Simulation summary

free-standing 2H-WSe$_{2}$ monolayer with Re at the Se site by r²SCAN+rVV10 (remark: a lower bound, as the guest's own compounds aren't counted; not checked against measurements) → formation energy when neutral (W-rich, with Re from hcp Re) 5.13 eV, formation energy when neutral (Se-rich, with Re from hcp Re) 5.94 eV
Ga on Sn's site in free-standing monolayer 1T-SnSe2 by r²SCAN+rVV10 (remark: a lower bound, as the guest's own compounds aren't counted; not checked against measurements) → formation energy when neutral (Sn-rich, with Ga from solid Ga) 0.88 eV, formation energy when neutral (Se-rich, with Ga from solid Ga) -0.24 eV
nitrogen adatom on free-standing monolayer hexagonal BN by HSE06 (remark: not checked against measurements) → formation energy when neutral (from N2 gas) 4.76 eV, formation energy when neutral (B-rich) 7.43 eV, formation energy when neutral (N-rich) 4.76 eV
F at the S site of a free-standing 2H-phase Janus WSSe monolayer by HSE06 (remark: not checked against measurements) → formation energy when neutral (from F2 gas and α-S) 0.23 eV
free-standing ML InSe containing one (NH)_Se center by HSE06 (remark: not checked against measurements) → formation energy when neutral (from N2 gas, H2 gas and solid Se) 1.00 eV
molybdenum atom replacing platinum in a free-standing 1T-PtSe2 monolayer by HSE06 (remark: a hybrid suits the metal reservoir poorly; a lower bound, as the guest's own compounds aren't counted; not checked against measurements) → formation energy when neutral (Pt-rich, with Mo from bcc Mo) 0.81 eV, formation energy when neutral (Se-rich, with Mo from bcc Mo) -0.74 eV
double N substitution at adjacent upper and lower S sites of an isolated 2H-MoS2 monolayer by HSE06 (remark: not checked against measurements) → formation energy when neutral (from N2 gas and α-S) 3.87 eV
2H-MoTe2 (monolayer, free-standing), defect: NO_Te by rev-vdW-DF2 (remark: a lower bound, as the guest's own compounds aren't counted; not checked against measurements) → formation energy when neutral (Mo-rich, with N from N2 gas and O from O2 gas) -0.40 eV, formation energy when neutral (Te-rich, with N from N2 gas and O from O2 gas) -0.14 eV
2H-MoSe2 (monolayer, free-standing), defect: SH_Se by rev-vdW-DF2 (remark: not checked against measurements) → formation energy when neutral (from α-S, H2 gas and solid Se) 0.90 eV
Co on W's site beside an adatom of H in free-standing monolayer 2H-WS2 by rev-vdW-DF2 (remark: a lower bound, as the guest's own compounds aren't counted; not checked against measurements) → formation energy when neutral (W-rich, with Co from hcp Co and H from H2 gas) 3.48 eV, formation energy when neutral (S-rich, with Co from hcp Co and H from H2 gas) 0.99 eV
ruthenium atom replacing hafnium in a free-standing 1T-HfS2 monolayer by rev-vdW-DF2 (remark: not checked against measurements) → formation energy when neutral (from hcp Ru and hcp Hf) 5.02 eV
phosphorus atom replacing tin in a free-standing 1T-SnS2 monolayer by r²SCAN+rVV10 (remark: a lower bound, as the guest's own compounds aren't counted; not checked against measurements) → formation energy when neutral (Sn-rich, with P from black P) 2.23 eV, formation energy when neutral (S-rich, with P from black P) 0.85 eV
an adatom of Au on free-standing monolayer GaTe by rev-vdW-DF2 (remark: the same atoms are lower as another defect; not checked against measurements) → formation energy when neutral (from fcc Au) 1.90 eV
C replacing one S atom in isolated 1L pentagonal PdS2 by rev-vdW-DF2 (remark: a lower bound, as the guest's own compounds aren't counted; not checked against measurements) → formation energy when neutral (S-rich, with C from graphite) 2.49 eV, formation energy when neutral (Pd-rich, with C from graphite) 2.20 eV
adsorbed Au atom on suspended single-layer penta-PdSe2 by r²SCAN+rVV10 (remark: depends on the cell's size; not checked against measurements) → formation energy when neutral (from fcc Au) 1.83 eV
single F adatom on a freestanding 1T-ZrS2 monolayer by r²SCAN+rVV10 (remark: depends on the cell's size; not checked against measurements) → formation energy when neutral (from F2 gas) -1.70 eV
free-standing ML GaSe containing one (OH)_Se center by r²SCAN+rVV10 (remark: a lower bound, as the guest's own compounds aren't counted; not checked against measurements) → formation energy when neutral (Ga-rich, with O from O2 gas and H from H2 gas) -1.67 eV, formation energy when neutral (Se-rich, with O from O2 gas and H from H2 gas) -0.41 eV
Cl on S's site in free-standing monolayer GeS (puckered) by HSE06 (remark: the same atoms are lower as another defect; a lower bound, as the guest's own compounds aren't counted; not checked against measurements) → formation energy when neutral (Ge-rich, with Cl from Cl2 gas) 0.26 eV, formation energy when neutral (S-rich, with Cl from Cl2 gas) 0.71 eV
magnesium atom replacing silicon in a free-standing MoSi2N4 monolayer by rev-vdW-DF2 (remark: depends on the cell's size; not checked against measurements) → formation energy when neutral (from hcp Mg and diamond-structure Si) 2.39 eV